DFT results

ordered Cd0.75Hg0.25Se in Pmn2_1, Bi substituting for Se (site 1 of 3), site fraction 1/16
functional: HSE06 hybrid DFT
remark: doubtful: it includes the strain energy of another functional's geometry
energy of substitution: 2.80 eV

cation-ordered rock-salt NbLi3O4, Sr substituting for Nb, site fraction 1/4
functional: SevenNet-0+D3(BJ) (machine-learned potential)
energy of substitution: 8.31 eV

Mg4LaY in F-43m, Li substituting for Mg, 1 in 32
functional: HSE06 hybrid DFT
energy of substitution: 0.24 eV

Ca3Ru4Ge4 in I-43m, Ga substituting for Ge, 1 in 12
functional: PET-OMat-S (machine-learned potential)
energy of substitution: 0.59 eV

defect chalcopyrite Ga2ZnSe4, Cd substituting for Zn, site fraction 1/5
functional: MACE-MPA-0 (machine-learned potential)
energy of substitution: 0.18 eV

TiS2 in I4_1/amd, Pd substituting for Ti, site fraction 1/8
functional: vdW-DF-C09
remark: doubtful: it includes the strain energy of another functional's geometry
energy of substitution: 4.02 eV

tsumoite (BiTe), Y substituting for Bi (site 3 of 3), site fraction 1/18
functional: MACE-MPA-0 (machine-learned potential)
remark: doubtful: it includes the strain energy of another functional's geometry
energy of substitution: -0.61 eV

Bi2MgO6 in P4_2/mnm, Au substituting for Bi, site fraction 1/8
functional: DFT (PBEsol)
energy of substitution: 3.67 eV

ordered CuIn0.5Al0.5SSe in P1, Pb substituting for In, site fraction 1/4
functional: PET-OMat-S+D3(BJ) (machine-learned potential)
energy of substitution: 1.00 eV

A15 PtNb3 in Pm-3n, Ge substituting for Nb, site fraction 1/24
functional: PET-MAD-S 1.6 (machine-learned potential)
energy of substitution: 0.01 eV

Sn2NbZrS8 in Pm, Bi substituting for Sn (site 2 of 2), site fraction 1/8
functional: HSE06+D3(BJ)
remark: doubtful: it includes the strain energy of another functional's geometry
energy of substitution: 0.40 eV

Zn2Hg2Cd3S7 in Cm, Bi substituting for Hg (site 1 of 2), site fraction 1/6
functional: HSE06 hybrid DFT
remark: doubtful: it includes the strain energy of another functional's geometry
energy of substitution: 1.52 eV

Ge2BiSb3Te8 in Cm, Pb substituting for Sb (site 2 of 3), site fraction 1/9
functional: r²SCAN+rVV10
energy of substitution: -0.57 eV

CuK2Rb3Sb2 in R-3m, Ca substituting for Rb (next to 3 Cu, 4 K, 4 Rb and 3 Sb), site fraction 1/12
functional: DFT (PBEsol)
energy of substitution: 0.46 eV

Si-III, Ag at a substitutional site, site fraction 1/64
functional: DFT (PBEsol)
remark: doubtful
energy of substitution: 1.10 eV

Al4SrO7 in C2/c, Na substituting for Sr, site fraction 1/4
functional: N12
remark: doubtful: it includes the strain energy of another functional's geometry
energy of substitution: 4.97 eV

Ga3AlSb4 in Amm2, As substituting for Sb (next to 4 Ga), 1 in 16
functional: AM05
remark: doubtful: it includes the strain energy of another functional's geometry
energy of substitution: -0.21 eV

GaSe in P-6m2, Au substituting for Se (site 2 of 2), 1 in 16
functional: r2SCAN meta-GGA
remark: doubtful: it includes the strain energy of another functional's geometry
energy of substitution: 2.59 eV

face-centered cubic Pt, Si at a substitutional site, site fraction 1/27
functional: PET-OMAD-S (machine-learned potential)
energy of substitution: -1.49 eV

AlCu3Pt4 in C2/m, Co substituting for Pt, site fraction 1/16
functional: HSE06 hybrid DFT
remark: doubtful: the cell isn't fully relaxed
energy of substitution: 0.40 eV

ordered GaP0.25Sb0.75 in R3m, Sn substituting for Ga (site 1 of 4), site fraction 1/16
functional: DFT-LDA
remark: doubtful: it includes the strain energy of another functional's geometry
energy of substitution: 0.96 eV

Mg5Pd6Sn in P2/m, Zn substituting for Pd (next to 7 Mg, 6 Pd and 1 Sn), 1 in 12
functional: DFT (PBEsol)
energy of substitution: 1.15 eV

trirutile VTa2O6, Ga substituting for vanadium, site fraction 1/4
functional: DFT (PBEsol)
remark: not the ground state
energy of substitution: 1.37 eV

Ga2CuPdBa in Cmme, Ni substituting for Pd, site fraction 1/6
functional: DFT (PBEsol)
energy of substitution: 0.90 eV